First-principles data

Within an independent-particle absorption spectrum with spin-orbit coupling (PBE, with HSE06's shift), alpha-lead(II) fluoride [Pnma] (gap: HSE06, wavelength: 589, thickness: 500) is found to have a computed absorption onset offset E_onset − Eg including SOC of 0.32 eV, a variation of the optical absorption onset with polarisation (SOC included) of 0.03 eV, an α_SOC(589 nm) of 0.00 per μm, a solar cell efficiency limit η_max at 500 nm absorber thickness including spin-orbit interaction of 0.0 %, a SOC-included refractive index at a wavelength of 589 nm of 1.98 and a Δn (589 nm, with SOC) of 0.021.